{"formula": "Rb6MgTl6Sn6", "sg": "R-3, no. 148", "xc": "r2SCAN meta-GGA", "shear modulus [GPa]": 8, "elastic modulus (E) [GPa]": 20}
{"formula": "Sr3AgHBrF3", "sg": "Pmmn, no. 59", "xc": "r2SCAN meta-GGA", "shear modulus [GPa]": 16, "elastic modulus (E) [GPa]": 41}
{"formula": "Ti2V3O10", "sg": "Pmn21, no. 31", "xc": "r2SCAN+U", "shear modulus [GPa]": 102, "elastic modulus (E) [GPa]": 265}
{"formula": "marcasite-type OsAs2", "xc": "r2SCAN meta-GGA", "shear modulus [GPa]": 134, "elastic modulus (E) [GPa]": 322}
{"formula": "K2MgTe4", "sg": "I-42d, no. 122", "xc": "r2SCAN+rVV10", "shear modulus [GPa]": 6, "elastic modulus (E) [GPa]": 16}
{"formula": "Rb2Sn2Te3", "sg": "I213, no. 199", "xc": "r2SCAN meta-GGA", "shear modulus [GPa]": 1, "elastic modulus (E) [GPa]": 3}
{"formula": "CsRb5BaSi8O20", "sg": "Pm", "xc": "r2SCAN meta-GGA", "shear modulus [GPa]": 19, "elastic modulus (E) [GPa]": 50}
{"formula": "AgCuB2Se4", "sg": "P2221, no. 17", "xc": "r2SCAN meta-GGA", "shear modulus [GPa]": 34, "elastic modulus (E) [GPa]": 91}
{"formula": "Ga2TeSeCl2", "sg": "P21, no. 4", "xc": "r2SCAN meta-GGA", "shear modulus [GPa]": 11, "elastic modulus (E) [GPa]": 26}
{"formula": "Li2CdGeS4", "sg": "I-42m, no. 121", "xc": "r2SCAN meta-GGA", "shear modulus [GPa]": 20, "elastic modulus (E) [GPa]": 52}
{"formula": "HfTaWSb", "sg": "Cmcm, no. 63", "xc": "r2SCAN+rVV10", "shear modulus [GPa]": 65, "elastic modulus (E) [GPa]": 175}
{"formula": "Ta3Ru2", "sg": "C2/m, no. 12", "xc": "r2SCAN meta-GGA", "shear modulus [GPa]": 98, "elastic modulus (E) [GPa]": 261}
{"formula": "NiCuAl2", "sg": "P4/mmm, no. 123", "xc": "DFT (PBEsol)", "shear modulus [GPa]": 73, "elastic modulus (E) [GPa]": 189}
{"formula": "RuIr4Te6Se4", "sg": "C2/m, no. 12", "xc": "r2SCAN+rVV10", "shear modulus [GPa]": 58, "elastic modulus (E) [GPa]": 147}
{"formula": "GeSe", "sg": "P63mc", "xc": "r2SCAN+rVV10", "shear modulus [GPa]": 14, "elastic modulus (E) [GPa]": 36}
{"formula": "ordered SnTe0.5S0.5", "sg": "Pmn21, no. 31", "xc": "r2SCAN meta-GGA", "shear modulus [GPa]": 15, "elastic modulus (E) [GPa]": 37}
{"formula": "SrZnSnBi", "sg": "I4/mmm, no. 139", "xc": "r2SCAN meta-GGA", "shear modulus [GPa]": 19, "elastic modulus (E) [GPa]": 49}
{"formula": "LiCdSb", "sg": "F-43m, no. 216", "xc": "r2SCAN+rVV10", "shear modulus [GPa]": 26, "elastic modulus (E) [GPa]": 65}
{"formula": "Na5Ba2Te2", "sg": "P4/nmm, no. 129", "xc": "r2SCAN meta-GGA", "shear modulus [GPa]": 7, "elastic modulus (E) [GPa]": 17}
{"formula": "InNbO2F", "sg": "P4/mmm", "xc": "r2SCAN meta-GGA", "shear modulus [GPa]": 61, "elastic modulus (E) [GPa]": 160}
{"formula": "CsNiO2", "sg": "I-42d", "xc": "r2SCAN+U", "shear modulus [GPa]": 27, "elastic modulus (E) [GPa]": 71}
{"formula": "Mn2CoNi4Cu", "sg": "I4/mmm", "xc": "r2SCAN meta-GGA", "shear modulus [GPa]": 79, "elastic modulus (E) [GPa]": 206}
{"formula": "CaPd2PtO6", "sg": "Cmmm, no. 65", "xc": "r2SCAN meta-GGA", "shear modulus [GPa]": 69, "elastic modulus (E) [GPa]": 185}
{"formula": "Pd2Te", "sg": "Pnma, no. 62", "xc": "r2SCAN meta-GGA", "shear modulus [GPa]": 17, "elastic modulus (E) [GPa]": 49}